ωB97M-V/SMD//B3LYP-D4 with no outer waters predicts that aqueous [Cu(NH2OH)3]⁺ (trigonal planar, singlet, ligand bound by 3 amine N, protonated at O on N ×3; ligand, in any protonation state: hydroxylamine) has a highest occupied orbital eigenvalue εH of -8.826 eV, an ε_LUMO (orbital may be diffuse) of 0.749 eV, a ΔE_solv (continuum model) of -282.3 kJ mol⁻¹ and a dipole moment about the center of mass of 3.23 D. ωB97M-V/SMD//B3LYP-D4 with no outer waters gives the [Co(C₅H₇NO₄)(H₂O)₃] species in an aqueous medium (octahedral, quartet, ligand bound by 1 amine N and 2 carboxyl O; ligand, in any protonation state: L-glutamate) a highest occupied orbital eigenvalue εH of -9.342 eV, an ε_LUMO (orbital may be diffuse) of 0.619 eV, a ΔE_solv (continuum model) of -229.3 kJ mol⁻¹ and a molecular dipole moment of 15.45 D. ωB97M-V/SMD//B3LYP-D4 with no outer waters gives Bi(H₂PO₄)₂(H₂O)₄⁺ (aq) (distorted pentagonal pyramidal, singlet, ligand bound by 2 phosphoryl O, protonated at phosphoryl O ×4; ligand, in any protonation state: phosphate) a highest occupied orbital eigenvalue εH of -10.933 eV, an ε_LUMO (orbital may be diffuse) of 0.332 eV, a ΔE_solv (continuum model) of -444.1 kJ mol⁻¹ and a dipole moment about the center of mass of 20.40 D. ωB97M-V/SMD//B3LYP-D4 with no outer waters gives the [Co(C₄H₃O₆)(H₂O)₃] species in an aqueous medium (octahedral, singlet, ligand bound by 1 alcohol O and 2 carboxyl O, protonated at alcohol O; ligand, in any protonation state: L-tartrate) a highest occupied orbital eigenvalue εH of -9.546 eV, an ε_LUMO (orbital may be diffuse) of -0.037 eV, a ΔE_solv (continuum model) of -248.2 kJ mol⁻¹ and a molecular dipole moment of 21.65 D.